Computed values

* NiOsO4 (Cmmm): DFT (r2SCAN) shear elastic modulus 98 GPa, Young's modulus of elasticity 252 GPa
* Tb₄PTe₃ (Cmmm, No. 65): DFT (r2SCAN) B_0 70 GPa
* MgTi₃N₄ (Cmmm, No. 65), (201) facet: RPBE (remark: on (201), O next to Mg, H to N) final-state energy E_FS for H₂O dissociation (adjacent fragments, RPBE) -0.15 eV
* Sc₃Ga₂Ge₃ (I4cm, No. 108), (211) facet: DFT (r2SCAN) surface energy σ 1.0 J m⁻²
* SrCaTiNbO₆ (F-43m, No. 216), (100) facet: r2SCAN+rVV10 surface energy σ 1.4 J m⁻²
* Cd₃BeSe₄ (P-43m, No. 215), substitutional Cu impurity at the Cd site: the study of a defect (r2SCAN+rVV10, along one configuration coordinate) full width at half-maximum (FWHM) of the defect-related PL band at room temperature 0.24 eV, defect Huang-Rhys factor S 5.5
* W₂Al₃Ge (P1, No. 1): DFT (r2SCAN) ΔH_f -0.1 eV per atom
* Cu₂BeSnTe₄ (I-42m, No. 121), (001) facet: DFT (r2SCAN) surface energy σ 0.4 J m⁻²
* Ag₃SnTe₄ (I-42m, No. 121): DFT (r2SCAN) shear elastic modulus 10 GPa, Young's modulus of elasticity 27 GPa
* NbV₂ (Fd-3m, No. 227), (100) facet: DFT (r2SCAN) surface energy σ 2.8 J m⁻²
* Ta₃SiC₂ (P6₃/mmc, No. 194), F in an interstitial position: DFT (r2SCAN) volume occupied by a single inserted F atom 10.2 Å3, total magnetic moment of the cell with one extra F atom relative to the pristine cell 0.00 μB
* Li₅Ni₂CoMn₂O₁₀ (P1, No. 1): r2SCAN+U+rVV10 ΔH_f -1.9 eV per atom